Simulation summary

[HSE06] 2H-MoTe2 (P63/mmc), Sb on Mo's site (remark: a charge may not be stable; this method missed its lab check): lowest stable charge = -2 e
[CCSD(T)//ωB97X-D3(BJ)] the gas-phase dissociation TaF2(NH2) → TaF2 + NH2 (remark: not checked against measurements; a ground state's spin is unsure): bond dissociation energy at 0 K = 4.52 eV
[DD-r2SCAN] diamond cubic Si (Fd-3m), Zn on Si's site next to interstitial H, net spin 1 μB at charge 0 and 0 μB at charge -1: transition level above valence band (0/-1) = 0.26 eV, transition level below conduction band (0/-1) = 0.89 eV
[LAK on r2SCAN geometries] amorphous 4:2:3 indium-gallium-zinc oxide, O atom (bonded to 2 In and 1 Zn; 3.19 Å from the defect) at an O vacancy holding one H (charge -1; as H on metal; the missing O was bonded to 1 In, 1 Ga and 2 Zn; nearest metals Ga at 1.7 Å, Zn at 2.1 Å, In at 2.5 Å, Zn at 2.9 Å and Zn at 3.5 Å) (remark: such values missed their lab check; a learned potential made the glass; it may ionize in a larger cell; metals trap two of the electrons, and in HSE06 such forms are almost never as stable as charge +1): quadrupole coupling C_Q of ¹⁷O = 4.01 MHz
[r2SCAN+rVV10] single scandium adatom on suspended monolayer MoSe2 (1H polytype) without defects (remark: this method missed its lab check): energy relative to the free atom (at the transition state for passing through) = -0.85 eV, energy relative to bulk Sc (at the transition state for passing through) = 3.35 eV
[transition-state theory on rev-vdW-DF2//r2SCAN+rVV10] disordered RuO2 adlayer on Ru(0001) with surface OH coverage of 3.8 per nm² (model of native RuOx on Ru), reaction [C2H3O2]* + Ru(tmm)(CO)3 → [C2H3O2]Ru(tmm)(CO)2* + CO (Ru(tmm)(CO)3 = tricarbonyl(trimethylenemethane)ruthenium) at a full inhibitor layer of acetic acid (bound by AcOH + OH* → C2H3O2* + H2O; 3.8 per nm²), less one molecule per cell,, at a gas pressure of 10 Pa, in a 1.57 nm² simulation cell (remark: not checked against measurements; an unconfirmed saddle; its electronic state is in doubt; one patch of a glass that a learned potential made; the reference layer relaxed to a lower form; with estimated vibrations): log10 of the rate constant of the reaction from the adsorbed state in s⁻¹ (250 °C) = -7.8
[CCSD(T)//ωB97X-D3(BJ)] e + C2H3Cl → CH2 + CHCl+ + 2e (dissociative ionization, gas phase), parent molecule: chloroethylene: thermochemical threshold energy at 0 K = 16.16 eV
[r2SCAN ΔSCF on r2SCAN+rVV10 geometries] clean (0001) surface of cobalt, surface Co atom (bonded to 12 Co; 1.9 Å below the surface's top heavy atom; one of 16 alike) (remark: about the mean of a spin-split line): core-level Co 2p3/2 binding-energy shift (relative to the substrate's own line) = 0.06 eV, initial-state part of the Co 2p3/2 shift (relative to the substrate's own line) = 0.04 eV, final-state (screening) part of the Co 2p3/2 shift (relative to the substrate's own line) = 0.02 eV
[ωB97M-V//ωB97X-D3(BJ)] gaseous BH2(OtBu), name: (tert-butoxy)borane: change in the cation's energy on relaxing from the neutral's geometry = -0.57 eV
[transition-state theory with Eckart tunneling on PW6B95-D3(BJ)//ωB97X-D3(BJ)] silylation channel of the gas-phase SiH(CH3)3 + Si2H6 reaction leading to CH3SiH(CH3)SiH3 + SiH3CH3 (remark: not checked against measurements): log10 of the rate constant in cm³ molecule⁻¹ s⁻¹ (100 °C, high-pressure limit) = -61.1, log10 of the rate constant in cm³ molecule⁻¹ s⁻¹ (200 °C, high-pressure limit) = -51.4, log10 of the rate constant in cm³ molecule⁻¹ s⁻¹ (300 °C, high-pressure limit) = -45.0, log10 of the rate constant in cm³ molecule⁻¹ s⁻¹ (400 °C, high-pressure limit) = -40.4
[optB88-vdW//PBE0-D3(BJ)] the gas-phase reaction CHCNH2 → CHCNH + H: reaction enthalpy at 298 K = 336.2 kJ/mol
[rev-vdW-DF2] CCC* dissociation into C2* and C* on the Si-terminated NbSi2(10-12) surface (remark: not checked against measurements; the surface itself rearranges): reaction energy (each species adsorbed separately) = 0.82 eV